Crystal	System	Functional	Remark	Bond length Cl-Hf [Å]	Bond length Cl-Zr (to the surface) [Å]	Hydrogen-bond length from H to its acceptor (accepted from O) [Å]	Height above the adsorbate-free surface's top heavy atom [Å]
hydroxylated m-ZrO2(-111) slab with 4.5 bridge-bonded OH per nm² of surface	Cl atom (in Cl3Hf; bonded to Hf, and to Zr of the surface; accepting an H bond from O) of the adsorbed product of the step O-H* + HfCl4 → O-HfCl3* + HCl, surface coverage 0.75 nm⁻²	r2SCAN+rVV10	the product may have lower forms	2.48	2.86	2.23	1.5